Simulation summary

We ran B3LYP on F₄FeMg in No. 65 (-1.5% uniaxial strain parallel to [001]) and found that its net magnetization is 0.7 μB per atom.